Relaxed structures from a DFT study of H2 adsorbed on Al-terminated D023-ZrAl3(110)

They can include metastable forms and reference structures, such as a clean host or a free molecule. Learned potentials proposed many of the starting structures, and made any amorphous part.

A slab (Al66H2Zr18), relaxed in rev-vdW-DF2 with the first 48 atoms held:
86
Lattice="12.1265 0 0 -0.2084 12.1247 0 0 0 25" pbc="T T F"
Al 6.063 0 6
Al 0.993 1.01 6
Al 8.05 2.021 6
Al 2.979 3.031 6
Al 10.036 4.042 6
Al 4.966 5.052 6
Al -0.104 6.062 6
Al 6.952 7.073 6
Al 1.882 8.083 6
Al 8.938 9.094 6
Al 3.869 10.104 6
Al 10.925 11.114 6
Al 3.529 0.505 7.417
Zr 10.662 1.439 7.417
Zr 5.437 2.602 7.417
Al 0.444 3.537 7.417
Al 7.502 4.546 7.417
Zr 2.508 5.481 7.417
Zr 9.41 6.644 7.417
Al 4.416 7.579 7.417
Al 11.474 8.588 7.417
Zr 6.481 9.523 7.417
Zr 1.256 10.685 7.417
Al 8.389 11.62 7.417
Al 6.063 0 8.834
Al 0.993 1.01 8.834
Al 8.05 2.021 8.834
Al 2.979 3.031 8.834
Al 10.036 4.042 8.834
Al 4.966 5.052 8.834
Al -0.104 6.062 8.834
Al 6.952 7.073 8.834
Al 1.882 8.083 8.834
Al 8.938 9.094 8.834
Al 3.869 10.104 8.834
Al 10.925 11.114 8.834
Zr 3.451 0.581 10.25
Al 10.584 1.516 10.25
Al 5.515 2.525 10.25
Zr 0.522 3.46 10.25
Zr 7.423 4.623 10.25
Al 2.43 5.558 10.25
Al 9.488 6.567 10.25
Zr 4.495 7.502 10.25
Zr 11.396 8.665 10.25
Al 6.403 9.599 10.25
Al 1.334 10.608 10.25
Zr 8.467 11.543 10.25
Al 6.063 0 11.586
Al 8.05 2.021 11.586
Al 10.036 4.042 11.586
Al -0.104 6.062 11.586
Al 1.882 8.083 11.585
Al 3.869 10.104 11.586
Al 1.006 1.024 11.721
Al 2.967 3.018 11.721
Al 4.979 5.065 11.721
Al 6.939 7.059 11.721
Al 8.951 9.107 11.721
Al 10.912 11.101 11.721
Zr 10.654 1.447 13.049
Zr 5.445 2.594 13.049
Zr 2.5 5.489 13.048
Zr 9.418 6.636 13.049
Zr 6.473 9.531 13.049
Zr 1.264 10.678 13.049
Al 3.466 0.567 13.419
Al 0.507 3.475 13.419
Al 7.439 4.608 13.418
Al 4.479 7.517 13.415
Al 11.411 8.65 13.42
Al 8.452 11.558 13.419
Al 6.063 0 14.237
Al 8.05 2.021 14.237
Al 10.036 4.042 14.237
Al -0.104 6.062 14.237
Al 1.882 8.083 14.235
Al 3.869 10.104 14.236
Al 1.002 1.02 14.543
Al 2.971 3.023 14.543
Al 4.975 5.061 14.542
Al 6.943 7.064 14.542
Al 8.947 9.103 14.543
Al 10.916 11.106 14.543
H 4.235 7.637 17.101
H 4.016 7.883 17.778

A slab (Al66H2Zr18), relaxed in rev-vdW-DF2 with the first 48 atoms held:
86
Lattice="12.1265 0 0 -0.2084 12.1247 0 0 0 25" pbc="T T F"
Al 6.063 0 6
Al 0.993 1.01 6
Al 8.05 2.021 6
Al 2.979 3.031 6
Al 10.036 4.042 6
Al 4.966 5.052 6
Al -0.104 6.062 6
Al 6.952 7.073 6
Al 1.882 8.083 6
Al 8.938 9.094 6
Al 3.869 10.104 6
Al 10.925 11.114 6
Al 3.529 0.505 7.417
Zr 10.662 1.439 7.417
Zr 5.437 2.602 7.417
Al 0.444 3.537 7.417
Al 7.502 4.546 7.417
Zr 2.508 5.481 7.417
Zr 9.41 6.644 7.417
Al 4.416 7.579 7.417
Al 11.474 8.588 7.417
Zr 6.481 9.523 7.417
Zr 1.256 10.685 7.417
Al 8.389 11.62 7.417
Al 6.063 0 8.834
Al 0.993 1.01 8.834
Al 8.05 2.021 8.834
Al 2.979 3.031 8.834
Al 10.036 4.042 8.834
Al 4.966 5.052 8.834
Al -0.104 6.062 8.834
Al 6.952 7.073 8.834
Al 1.882 8.083 8.834
Al 8.938 9.094 8.834
Al 3.869 10.104 8.834
Al 10.925 11.114 8.834
Zr 3.451 0.581 10.25
Al 10.584 1.516 10.25
Al 5.515 2.525 10.25
Zr 0.522 3.46 10.25
Zr 7.423 4.623 10.25
Al 2.43 5.558 10.25
Al 9.488 6.567 10.25
Zr 4.495 7.502 10.25
Zr 11.396 8.665 10.25
Al 6.403 9.599 10.25
Al 1.334 10.608 10.25
Zr 8.467 11.543 10.25
Al 6.063 0 11.586
Al 8.05 2.021 11.586
Al 10.036 4.042 11.586
Al -0.104 6.062 11.585
Al 1.882 8.083 11.586
Al 3.868 10.104 11.586
Al 1.006 1.024 11.721
Al 2.967 3.018 11.721
Al 4.979 5.065 11.721
Al 6.939 7.06 11.721
Al 8.951 9.107 11.721
Al 10.912 11.101 11.721
Zr 10.654 1.447 13.049
Zr 5.445 2.594 13.049
Zr 2.5 5.489 13.049
Zr 9.418 6.636 13.049
Zr 6.473 9.53 13.049
Zr 1.264 10.677 13.049
Al 3.466 0.566 13.418
Al 0.506 3.475 13.415
Al 7.438 4.608 13.419
Al 4.479 7.517 13.419
Al 11.411 8.65 13.42
Al 8.452 11.558 13.419
Al 6.063 0 14.237
Al 8.05 2.021 14.237
Al 10.036 4.041 14.236
Al -0.104 6.062 14.236
Al 1.882 8.083 14.237
Al 3.868 10.104 14.237
Al 1.002 1.019 14.542
Al 2.97 3.022 14.542
Al 4.974 5.061 14.543
Al 6.943 7.064 14.543
Al 8.947 9.102 14.543
Al 10.916 11.106 14.543
H 0.333 3.639 17.064
H 0.117 3.885 17.742

A slab (Al66H2Zr18), relaxed in rev-vdW-DF2 with the first 48 atoms held:
86
Lattice="12.1265 0 0 -0.2084 12.1247 0 0 0 25" pbc="T T F"
Al 6.063 0 6
Al 0.993 1.01 6
Al 8.05 2.021 6
Al 2.979 3.031 6
Al 10.036 4.042 6
Al 4.966 5.052 6
Al -0.104 6.062 6
Al 6.952 7.073 6
Al 1.882 8.083 6
Al 8.938 9.094 6
Al 3.869 10.104 6
Al 10.925 11.114 6
Al 3.529 0.505 7.417
Zr 10.662 1.439 7.417
Zr 5.437 2.602 7.417
Al 0.444 3.537 7.417
Al 7.502 4.546 7.417
Zr 2.508 5.481 7.417
Zr 9.41 6.644 7.417
Al 4.416 7.579 7.417
Al 11.474 8.588 7.417
Zr 6.481 9.523 7.417
Zr 1.256 10.685 7.417
Al 8.389 11.62 7.417
Al 6.063 0 8.834
Al 0.993 1.01 8.834
Al 8.05 2.021 8.834
Al 2.979 3.031 8.834
Al 10.036 4.042 8.834
Al 4.966 5.052 8.834
Al -0.104 6.062 8.834
Al 6.952 7.073 8.834
Al 1.882 8.083 8.834
Al 8.938 9.094 8.834
Al 3.869 10.104 8.834
Al 10.925 11.114 8.834
Zr 3.451 0.581 10.25
Al 10.584 1.516 10.25
Al 5.515 2.525 10.25
Zr 0.522 3.46 10.25
Zr 7.423 4.623 10.25
Al 2.43 5.558 10.25
Al 9.488 6.567 10.25
Zr 4.495 7.502 10.25
Zr 11.396 8.665 10.25
Al 6.403 9.599 10.25
Al 1.334 10.608 10.25
Zr 8.467 11.543 10.25
Al 6.063 0 11.585
Al 8.05 2.02 11.586
Al 10.036 4.042 11.586
Al -0.104 6.062 11.586
Al 1.882 8.083 11.586
Al 3.868 10.104 11.585
Al 1.006 1.024 11.721
Al 2.966 3.018 11.721
Al 4.979 5.065 11.721
Al 6.939 7.06 11.721
Al 8.951 9.107 11.721
Al 10.912 11.101 11.721
Zr 10.654 1.447 13.049
Zr 5.445 2.594 13.048
Zr 2.5 5.489 13.049
Zr 9.418 6.636 13.049
Zr 6.473 9.531 13.049
Zr 1.264 10.677 13.048
Al 3.466 0.567 13.417
Al 0.507 3.475 13.418
Al 7.439 4.608 13.419
Al 4.48 7.516 13.419
Al 11.411 8.65 13.419
Al 8.453 11.558 13.419
Al 6.063 0.001 14.236
Al 8.049 2.021 14.237
Al 10.036 4.042 14.236
Al -0.104 6.063 14.236
Al 1.882 8.084 14.237
Al 3.868 10.104 14.236
Al 1.002 1.019 14.542
Al 2.971 3.023 14.542
Al 4.975 5.061 14.543
Al 6.943 7.064 14.543
Al 8.947 9.103 14.543
Al 10.917 11.106 14.543
H 3.615 0.414 17.064
H 3.885 0.158 17.718

A slab (Al66H2Zr18), relaxed in rev-vdW-DF2 with the first 48 atoms held:
86
Lattice="12.1265 0 0 -0.2084 12.1247 0 0 0 25" pbc="T T F"
Al 6.063 0 6
Al 0.993 1.01 6
Al 8.05 2.021 6
Al 2.979 3.031 6
Al 10.036 4.042 6
Al 4.966 5.052 6
Al -0.104 6.062 6
Al 6.952 7.073 6
Al 1.882 8.083 6
Al 8.938 9.094 6
Al 3.869 10.104 6
Al 10.925 11.114 6
Al 3.529 0.505 7.417
Zr 10.662 1.439 7.417
Zr 5.437 2.602 7.417
Al 0.444 3.537 7.417
Al 7.502 4.546 7.417
Zr 2.508 5.481 7.417
Zr 9.41 6.644 7.417
Al 4.416 7.579 7.417
Al 11.474 8.588 7.417
Zr 6.481 9.523 7.417
Zr 1.256 10.685 7.417
Al 8.389 11.62 7.417
Al 6.063 0 8.834
Al 0.993 1.01 8.834
Al 8.05 2.021 8.834
Al 2.979 3.031 8.834
Al 10.036 4.042 8.834
Al 4.966 5.052 8.834
Al -0.104 6.062 8.834
Al 6.952 7.073 8.834
Al 1.882 8.083 8.834
Al 8.938 9.094 8.834
Al 3.869 10.104 8.834
Al 10.925 11.114 8.834
Zr 3.451 0.581 10.25
Al 10.584 1.516 10.25
Al 5.515 2.525 10.25
Zr 0.522 3.46 10.25
Zr 7.423 4.623 10.25
Al 2.43 5.558 10.25
Al 9.488 6.567 10.25
Zr 4.495 7.502 10.25
Zr 11.396 8.665 10.25
Al 6.403 9.599 10.25
Al 1.334 10.608 10.25
Zr 8.467 11.543 10.25
Al 6.063 0 11.586
Al 8.05 2.021 11.586
Al 10.036 4.042 11.585
Al -0.104 6.062 11.586
Al 1.882 8.083 11.586
Al 3.868 10.104 11.586
Al 1.006 1.023 11.721
Al 2.966 3.018 11.721
Al 4.979 5.065 11.721
Al 6.939 7.06 11.721
Al 8.951 9.107 11.721
Al 10.912 11.101 11.721
Zr 10.654 1.447 13.049
Zr 5.445 2.594 13.05
Zr 2.5 5.489 13.049
Zr 9.418 6.636 13.049
Zr 6.473 9.53 13.049
Zr 1.264 10.677 13.049
Al 3.466 0.566 13.418
Al 0.506 3.475 13.415
Al 7.438 4.608 13.42
Al 4.479 7.517 13.419
Al 11.411 8.65 13.42
Al 8.452 11.558 13.419
Al 6.063 0 14.237
Al 8.05 2.021 14.237
Al 10.036 4.041 14.236
Al -0.104 6.062 14.236
Al 1.882 8.083 14.237
Al 3.868 10.104 14.237
Al 1.002 1.019 14.542
Al 2.97 3.022 14.542
Al 4.974 5.061 14.543
Al 6.943 7.064 14.543
Al 8.947 9.102 14.543
Al 10.916 11.106 14.543
H 0.284 3.595 17.084
H 0.069 3.833 17.765

A slab (Al66H2Zr18), relaxed in rev-vdW-DF2 with the first 48 atoms held:
86
Lattice="12.1265 0 0 -0.2084 12.1247 0 0 0 25" pbc="T T F"
Al 6.063 0 6
Al 0.993 1.01 6
Al 8.05 2.021 6
Al 2.979 3.031 6
Al 10.036 4.042 6
Al 4.966 5.052 6
Al -0.104 6.062 6
Al 6.952 7.073 6
Al 1.882 8.083 6
Al 8.938 9.094 6
Al 3.869 10.104 6
Al 10.925 11.114 6
Al 3.529 0.505 7.417
Zr 10.662 1.439 7.417
Zr 5.437 2.602 7.417
Al 0.444 3.537 7.417
Al 7.502 4.546 7.417
Zr 2.508 5.481 7.417
Zr 9.41 6.644 7.417
Al 4.416 7.579 7.417
Al 11.474 8.588 7.417
Zr 6.481 9.523 7.417
Zr 1.256 10.685 7.417
Al 8.389 11.62 7.417
Al 6.063 0 8.834
Al 0.993 1.01 8.834
Al 8.05 2.021 8.834
Al 2.979 3.031 8.834
Al 10.036 4.042 8.834
Al 4.966 5.052 8.834
Al -0.104 6.062 8.834
Al 6.952 7.073 8.834
Al 1.882 8.083 8.834
Al 8.938 9.094 8.834
Al 3.869 10.104 8.834
Al 10.925 11.114 8.834
Zr 3.451 0.581 10.25
Al 10.584 1.516 10.25
Al 5.515 2.525 10.25
Zr 0.522 3.46 10.25
Zr 7.423 4.623 10.25
Al 2.43 5.558 10.25
Al 9.488 6.567 10.25
Zr 4.495 7.502 10.25
Zr 11.396 8.665 10.25
Al 6.403 9.599 10.25
Al 1.334 10.608 10.25
Zr 8.467 11.543 10.25
Al 6.063 0 11.586
Al 8.05 2.021 11.586
Al 10.036 4.042 11.586
Al -0.104 6.062 11.585
Al 1.882 8.083 11.586
Al 3.868 10.104 11.586
Al 1.006 1.024 11.721
Al 2.967 3.018 11.721
Al 4.979 5.065 11.721
Al 6.939 7.06 11.721
Al 8.951 9.107 11.721
Al 10.912 11.101 11.721
Zr 10.654 1.448 13.049
Zr 5.445 2.594 13.049
Zr 2.5 5.489 13.048
Zr 9.418 6.636 13.049
Zr 6.473 9.531 13.049
Zr 1.264 10.678 13.049
Al 3.466 0.567 13.418
Al 0.507 3.475 13.415
Al 7.438 4.608 13.419
Al 4.479 7.517 13.419
Al 11.411 8.65 13.419
Al 8.452 11.558 13.419
Al 6.063 0 14.237
Al 8.05 2.021 14.237
Al 10.036 4.041 14.236
Al -0.104 6.062 14.236
Al 1.882 8.083 14.237
Al 3.869 10.104 14.237
Al 1.002 1.02 14.542
Al 2.971 3.023 14.542
Al 4.974 5.061 14.543
Al 6.943 7.064 14.543
Al 8.947 9.103 14.543
Al 10.916 11.106 14.543
H 0.371 3.693 17.079
H 0.138 3.916 17.759
